ωB97M-V/C-PCM//B3LYP-D4 gives the reaction of the SiO$_{2}$ model cluster Si(OH)$_{3}$-OSi(OH)$_{3}$ with OH⁻ and N(CH$_{3}$)$_{4}$⁺ in water that breaks the Si–O bond (associative route in 1 M pre-associated etchant with 3 extra explicit solvent waters) (remark: this method missed its lab check; the change with temperature is unreliable) a lg(k/s⁻¹) per bond from Eyring theory at 80 °C and c(preassociated etchant) = 1 mol/L of 4.3.